compound & symmetry & system & method & remark & smallest-magnitude principal value of the ⁸⁹Y hyperfine tensor [MHz] & ⁸⁹Y principal hyperfine coupling constant (intermediate in magnitude) [MHz] & largest-magnitude principal value of the ⁸⁹Y hyperfine tensor [MHz] \\
\hline
HfO2 & Pca21 & Y on Hf's site next to Y on Hf's site, charge -1, spin 1/2, about C1 symmetry, nucleus: Y with 7 O at 2.19 to 2.33 Å, part of the defect, 3.86 Å from the atom with the most spin & HSE06 hybrid DFT & this charge is never the stable one; the electron may be partly the host's own; the isotropic part lacks core polarization & 0.38 & 0.50 & 0.53 \\
bixbyite yttrium oxide & - & substitutional Bi impurity at the Y site, charge -3, spin 1/2, on the Y site with 6 O at a mean 2.28 Å, about C1 symmetry, nucleus: Y with 6 O at 2.13 to 2.48 Å, 3.28 Å from the atom with the most spin & HSE06 hybrid DFT & this charge is never the stable one; the isotropic part lacks core polarization & -12.4 & -12.9 & -19.2 \\